At the PBE0-D3(BJ) on r2SCAN+rVV10 geometries level, one H2 molecule in a-SiOₓ (x = 1.75, Si$_{40}$O$_{70}$ model) (at one cell's lowest site, centred 3.08 Å from the nearest atom of the undisturbed glass, closest contact H to O 2.73 Å) (remark: not checked against measurements; the glass is a bond-switching model) shows a solution energy (relative to the free gas, negative if bound) of -0.16 eV.
At the RPBE on rescaled r2SCAN geometries level, the $\mathrm{N_{i}}$ defect in copper [Fm-3m, No. 225] (most stable site, N next to 6 Cu, N taken from N2 gas) (remark: the same calculation in r2SCAN missed its lab check on heats of solution) shows a dissolution energy neglecting zero-point vibrations of 2.36 eV and a zero-point-corrected dissolution energy (zero-point term from r²SCAN) of 2.38 eV.
According to PBE0-D3(BJ) on r2SCAN+rVV10 geometries, one Cl2 molecule in borophosphosilicate glass with three B and two P to 14 Si (modelled as Si28B6P4O75) (at one cell's lowest site, centred 2.94 Å from the nearest atom of the undisturbed glass, closest contact Cl to O 2.81 Å) (remark: not checked against measurements; the glass is a bond-switching model) has a solution energy (relative to the free gas, negative if bound) of -0.41 eV.
At the RPBE on r2SCAN geometries level, the $\mathrm{Cu_{Ta}}$ defect in tantalum carbide [Fm-3m, No. 225] (remark: not checked against measurements) shows a solution energy of Cu relative to bulk Cu and bulk Ta of 3.90 eV.
At the PBEsol on rescaled r2SCAN geometries level, S trapped at a vacancy in Mo [Im-3m] (S next to 13 Mo, including the vacancy's formation, S taken from S2 gas) (remark: not checked against measurements) shows a dissolution energy neglecting zero-point vibrations of 0.03 eV and a zero-point-corrected dissolution energy (zero-point term from r²SCAN) of 0.04 eV.
At the r²SCAN level, the $\mathrm{Li_{Cu}}$ defect in copper dialuminide [I4/mcm, No. 140] (rich limits set by the pure elements or spontaneous vacancies, ignoring other compounds) (remark: not checked against measurements) shows a heat of solution of bulk lithium at the Cu-rich limit of 0.70 eV and a heat of solution of bulk lithium at the Al-rich limit of 0.23 eV.
At the r²SCAN level, interstitial Li in amorphous CaMgSi$_2$O$_6$ (charge +1, Fermi level at mid-gap, mean over cells' lowest sites) (remark: not checked against measurements; a learned potential made the glass) shows an E$_{sol}$ (ref. bulk Li) of -2.08 eV and a solution energy (atomic Li reference) of -3.65 eV.
According to PBEsol on r2SCAN geometries, the $\mathrm{Ta_{i}}$ defect in titanium disilicide [Fddd, No. 70] (remark: not checked against measurements; a lower, disordered structure isn't counted; it pushes an atom of Ti off its site) has a dissolution energy of Ta, referenced to bulk Ta of 3.06 eV.
According to PBEsol on r2SCAN geometries, Cu on Ir's site in IrO2 [P42/mnm] (rich limits set by the pure elements or spontaneous vacancies, ignoring other compounds) (remark: not checked against measurements; a structure wasn't relaxed in its final electronic state) has a heat of solution of bulk copper at the Ir-rich limit of 0.91 eV and a heat of solution of bulk copper at the O-rich limit of -1.75 eV.
According to RPBE on r2SCAN geometries, the $\mathrm{Cu_{W}}$ defect in tungsten carbide [P-6m2, No. 187] (remark: not checked against measurements) has a solution energy of Cu relative to bulk Cu and bulk W of 4.42 eV.
At the r²SCAN level, interstitial S in NiAl [Pm-3m] (most stable site, S next to 4 Ni and 2 Al, S taken from S2 gas) (remark: not checked against measurements) shows a dissolution energy neglecting zero-point vibrations of 3.64 eV and a ZPE-corrected solution energy of 3.69 eV.
At the RPBE on r2SCAN geometries level, the $\mathrm{Ni_{Zr}}$ defect in zirconium nitride [Fm-3m, No. 225] (rich limits set by the pure elements or spontaneous vacancies, ignoring other compounds) (remark: not checked against measurements) shows a heat of solution of bulk nickel at the Zr-rich limit of 3.06 eV and a heat of solution of bulk nickel at the N-rich limit of 1.08 eV.
At the PBEsol on r2SCAN geometries level, the $\mathrm{Cu_{Ru}}$ defect in ruthenium aluminide [Pm-3m, No. 221] (remark: not checked against measurements) shows a solution energy of Cu relative to bulk Cu and bulk Ru of 0.23 eV.
At the r2SCAN+rVV10 on r2SCAN geometries level, an extra Ru atom in borophosphosilicate glass with three B and two P to 14 Si (charge 0, mean over cells' lowest sites) (remark: not checked against measurements; the glass is a bond-switching model) shows an E$_{sol}$ (ref. bulk Ru) of 4.18 eV and a solution energy (atomic Ru reference) of -2.49 eV.
According to r2SCAN+rVV10, one Kr atom in a-SiOCN (11 at.% H, Si$_{40}$O$_{40}$N$_{18}$C$_{10}$H$_{14}$ supercell) (at one cell's lowest site, centred 2.8 Å from the nearest atom of the undisturbed glass, closest contact Kr to H 2.80 Å) (remark: not checked against measurements; the glass is a bond-switching model) has a solution energy (relative to the free gas, negative if bound) of -0.33 eV and a change in zero-point energy on dissolution of 0.01 eV.
According to rev-vdW-DF2 on r2SCAN+rVV10 geometries, one H2 molecule in amorphous SiOₓ with x = 1.5 (modelled as Si44O66) (at one cell's lowest site, centred 2.84 Å from the nearest atom of the undisturbed glass, closest contact H to O 2.54 Å) (remark: not checked against measurements; the glass is a bond-switching model) has a solution energy (relative to the free gas, negative if bound) of -0.11 eV.
At the r2SCAN+rVV10 level, one HF molecule in hydrogenated amorphous carbon (a-C:H) with 36% H (modelled as C96H54) (at one cell's lowest site, centred 2.75 Å from the nearest atom of the undisturbed glass, closest contact H to C 2.04 Å) (remark: not checked against measurements; the glass is a bond-switching model) shows a solution energy (relative to the free gas, negative if bound) of -0.60 eV and a change in zero-point energy on dissolution of 0.05 eV.
According to PBEsol on r2SCAN geometries, interstitial Ag in amorphous As$_2$Se$_3$ (charge 0, mean over cells' lowest sites) (remark: not checked against measurements; a learned potential made the glass; charge or spin leaves the guest in some cells; the guest binds to a flaw of the glass in some cells) has an E$_{sol}$ (ref. bulk Ag) of 0.27 eV and a solution energy (atomic Ag reference) of -2.82 eV.
At the rev-vdW-DF2 on r2SCAN+rVV10 geometries level, one HCl molecule in SiO$_2$ in a low-density amorphous state (at one cell's lowest site, centred 3.27 Å from the nearest atom of the undisturbed glass, closest contact H to O 2.00 Å) (remark: not checked against measurements; the glass is a bond-switching model) shows a solution energy (relative to the free gas, negative if bound) of -0.37 eV.
According to r²SCAN, the $\mathrm{Ru_{Ti}}$ defect in pentatitanium trisilicide [P6$_3$/mcm, No. 193] (the lowest of the inequivalent sites, rich limits set by the pure elements or spontaneous vacancies, ignoring other compounds) (remark: not checked against measurements) has a heat of solution of bulk ruthenium at the Ti-rich limit of -0.07 eV and a heat of solution of bulk ruthenium at the Si-rich limit of -1.37 eV.
According to PBE0-D3(BJ) on r2SCAN+rVV10 geometries, one Cl2 molecule in PSG with a cation fraction P/(P + Si) of 1/9 (model Si$_{32}$P$_4$O$_{74}$) (at one cell's lowest site, centred 3.07 Å from the nearest atom of the undisturbed glass, closest contact Cl to O 3.00 Å) (remark: not checked against measurements; the glass is a bond-switching model) has a solution energy (relative to the free gas, negative if bound) of -0.56 eV.